First-principles data

* amorphous SiO2 slab bearing 4.1 surface Si-CH3 groups per nm², reaction MoOCl4 → MoOCl4* (with its Mo=O added across a bond of the surface's Si, which opens), 1.45 nm² periodic slab model: r2SCAN+rVV10 (remark: an unconfirmed saddle; one patch of a glass that a learned potential made; the slab may have a lower form) Bader charge of the reacting Si atom at the transition state 3.34 e, Bader charge of the reacting Mo atom at the transition state 2.42 e